## freestanding HfO2 membrane with (100) faces and 6 cation layers, derived from the polar oIII polymorph (Pca2_1), polar axis c, 1×2 cell, bare, doped with 1 Al for Hf and 1 F for O per 51 Å² cell, dopants in the second cation layer
r2SCAN+rVV10 results
remark: not checked against measurements; includes a lasting rearrangement of the host
d_min(Al–F): 1.85 Å
mean change of the bond vectors well away from the dopants: 0.02 Å